{"formula": "TiN(111) surface with 1 ML of F at the lattice positions of the next N layer", "case": "reaction MoOCl4 → MoCl4* + O* (in which further bonds part too), in-plane cell area 0.93 nm²", "xc": "optB88-vdW//r²SCAN+rVV10", "remark": "r2SCAN+rVV10 missed its lab check on barriers; a structure isn't fully relaxed; its electronic state is in doubt; other bonds change too; the path was followed in a higher electronic state; the saddle may be that of another motion", "energy of the transition state with respect to the separated reactants [eV]": -0.55, "largest barrier from a minimum on the path itself [eV]": 1.19}
{"formula": "pristine Mo(110)", "case": "reaction [C4H9S]* + Si(OH)(OtBu)3 → OH* + [C4H9S]Si(OtBu)3 (Si(OH)(OtBu)3 = tris(tert-butoxy)(hydroxy)silane) at a full inhibitor layer of butanethiol (bound by BuSH → C4H9S* + ½ H2; 5.9 per nm²), in-plane cell area 1.54 nm²", "xc": "optB88-vdW//r²SCAN+rVV10", "remark": "not checked against measurements; a surface atom is drawn up, over an unknown barrier; an inhibitor lifts off the surface, over an unknown barrier; from a constrained structure, not a true saddle", "energy of the transition state with respect to the separated reactants [eV]": 7.92, "E_a from the adsorbed state [eV]": 8.81}
{"formula": "a-SiO2 slab with 4.1 surface OH per nm²", "case": "reaction CoCp(CO)2 → Co(C5H5)(CO)* + CO (CoCp(CO)2 = dicarbonyl(cyclopentadienyl)cobalt) at a full inhibitor layer of bis(dimethylamino)dimethylsilane (bound by SiMe2(NMe2)2 + H* → SiC4H12N* + C2H7N; 2.1 per nm²), less one molecule per cell,, in-plane cell area 1.45 nm²", "xc": "optB88-vdW//r²SCAN+rVV10", "remark": "not checked against measurements; one patch of a glass that a learned potential made; the reference layer relaxed to a lower form; the slab has a lower form", "energy of the transition state with respect to the separated reactants [eV]": 1.24, "E_a from the adsorbed state [eV]": 2.12, "TS energy on the inhibited surface relative to that on the uninhibited surface, each at its best site [eV]": 0.07, "reaction energy with the products still adsorbed, referenced to the separated reactants [eV]": 1.20, "reaction energy from the separated reactants to the separated products [eV]": 1.48}
{"formula": "a-Al2O3 slab with 7.2 surface OH per nm²", "case": "reaction O-H* + MoCl5 → O-MoCl4* + HCl at a full inhibitor layer of trimethoxy(phenyl)silane (bound by SiPh(OMe)3 + H* → SiC8H11O2* + CH4O; 1.8 per nm²), in-plane cell area 1.11 nm²", "xc": "rev-vdW-DF2//r²SCAN+rVV10", "remark": "not checked against measurements; one patch of a glass that a learned potential made; the slab has a lower form", "energy of the transition state with respect to the separated reactants [eV]": 0.46, "E_a from the adsorbed state [eV]": 1.25, "TS energy on the inhibited surface relative to that on the uninhibited surface, each at its best site [eV]": 1.47, "reaction energy with the products still adsorbed, referenced to the separated reactants [eV]": 0.00, "reaction energy from the separated reactants to the separated products [eV]": -0.05}